We ran RPBE on the Σ31 (51-60)[0001] symmetric tilt grain boundary in hcp Ru (remark: not checked against measurements; a lower structure may exist) and found that its work of separation, W_sep is 4.07 J/m^2.
We ran PBEsol on the (321) twin boundary in rutile TiO2 (remark: not checked against measurements; may depend on the cell's size; a lower structure may exist; the cut leaves faces that lie above the crystal's plain ones; the boundary is a wide layer) and found that its work of separation, W_sep is 1.59 J/m^2.
When the (312) twinning boundary in β-phase Sn is calculated with r2SCAN (remark: not checked against measurements; r2SCAN puts another bulk phase lower; may depend on the cell's size), the work of separation, W_sep is 0.83 J/m^2.
When the Σ13 (320)[001] symmetric tilt grain boundary in rock-salt TiN is calculated with PBEsol (remark: not checked against measurements), the work of separation, W_sep is 2.27 J/m^2.
When the C54 TiSi2(001) / 2.6 O atoms per nm² / bcc Mo(110) junction (layers listed bottom to top, 4:11 surface-cell match, strain up to 2%, close-packed rows of each crystal rotated 13° from those of the previous one, a < b < c setting) is calculated with PBEsol (remark: the same calculation in r2SCAN missed its lab check; an idealized interface), the minimum work of separation is 2.46 J/m^2.
When the Σ5 (110)/(7-10)[001] asymmetric tilt grain boundary in diamond-cubic Si is calculated with PBEsol (remark: not checked against measurements), the work of separation, W_sep is 2.69 J/m^2.
We ran RPBE on the bcc Mo(110) / 3.5 O atoms per nm² / bcc W(110) junction (listed bottom to top, strain ≤ 0.3%, close-packed rows parallel) (remark: the same calculation in r2SCAN missed its lab check; an idealized interface) and found that its minimum work of separation is 3.86 J/m^2.
When the Σ3 [1-10] (771)/(113) asymmetrical tilt grain boundary in diamond-structure germanium is calculated with r2SCAN (remark: not checked against measurements; a lower structure may exist; may not be converged), the work of separation, W_sep is 2.12 J/m^2.
We ran RPBE on the Al/Al via interface, fcc (111) on both sides, with 8 C atoms/nm² at the interface (written bottom/top, close-packed rows ∥, the two leads aligned with each other) (remark: the same calculation in r2SCAN missed its lab check; an idealized interface; the parted faces rebuild) and found that its minimum work of separation is 1.70 J/m^2.
When a (-221) twinning interface in monoclinic HfO2 is calculated with PBEsol (remark: not checked against measurements; may depend on the cell's size), the work of separation, W_sep is 1.44 J/m^2.
When the Σ29 (423)[11-2] symmetric tilt grain boundary in bcc Ta is calculated with PBEsol (remark: not checked against measurements), the work of separation, W_sep is 4.53 J/m^2.
When the Σ17 (223) symmetric grain boundary with tilt axis [1-10] in fcc-Rh is calculated with RPBE (remark: not checked against measurements), the work of separation, W_sep is 3.01 J/m^2.